| Formula | Symmetry | Functional | Remark | ΔE_f [eV per atom] |
|---|---|---|---|---|
| Heusler Pd2MgSb | - | RPA@r²SCAN | - | -0.65 |
| ordered Si0.75Ge0.25C | P-43m, No. 215 | r2SCAN | - | -0.19 |
| Hf2Mo2C3N | Pmmm | HSE06 | - | -0.57 |
| PbHf2Sr3O9 | P-3m1, No. 164 | r2SCAN | - | -3.02 |
| Ba2N2H | C2/c | LDA | doubtful: it includes the strain energy of another functional's geometry | -0.85 |
| Ga5RhSc | P4/mmm, No. 123 | MS2 | - | -0.61 |
| VTiNbSi6 | Fmm2, No. 42 | r2SCAN | - | -0.36 |
| Zr3O | R-3c, No. 167 | HSE06 | - | -1.48 |
| Ga2ZnY | P4/mmm, No. 123 | SevenNet-0 (machine-learned potential) | - | -0.48 |
| Cu2LaGeSi | I4mm, No. 107 | PBEsol | - | -0.62 |
| AlMgBa | I4/mmm, No. 139 | AM05 | - | -0.09 |
| AgIr2Y2 | Immm, No. 71 | LAK | doubtful: it includes the strain energy of another functional's geometry | -0.69 |